Calculated properties

| Formula | Symmetry | Case | Theory | Remark | Result |
|---|---|---|---|---|---|
| stannite Cu2ZnGeS4 | - | uniaxially strained by +2.4% along [001], zero transverse strain | r²SCAN | - | total energy per atom referenced to zero strain 3.661 meV/atom; uniaxial tensile stress (negative in compression) 2.606 GPa |
| ScPt2Al | #194 | - | PBEsol | - | elastic stiffness constant C33 242.8 GPa; elastic stiffness constant C44 52.33 GPa; Poisson's ratio from the Hill-averaged bulk and shear moduli 0.362; isotropic aggregate V_P 4.500 km s⁻¹; polycrystalline shear wave velocity 2.094 km s⁻¹; Θ_D (elastic) 274.6 K |
| In2Ti2O7 | #12 | - | SevenNet-0 (machine-learned potential) | - | formation enthalpy -2.4 eV/atom |
| rhombohedral Al4C3 | - | -1% biaxial strain parallel to (10-10) | PBEsol | - | total energy per atom referenced to zero strain 2.736 meV/atom; ⟨σ_∥⟩ (tension positive) -3.694 GPa |
| La2Bi2O4SeS | #6 | - | MACE-MPA-0 (machine-learned potential) | - | formation enthalpy -2.1 eV/atom |
| Cs2RbGaF6 | #148 | - | HSE06 | - | calculated minimum vertical band gap 8.554 eV |
| FeRu3Si4 | #229 | - | WC | doubtful: it includes the strain energy of another functional's geometry | ΔE_mix vs. Pm-3m FeSi and Pm-3m RuSi 46.83 meV/atom |
| Ir2CuGa | #225 | at the lattice parameters of Ir2CuAl | PET-OMat-S (machine-learned potential) | without LO-TO splitting | top zone-centre optical mode 227 1/cm |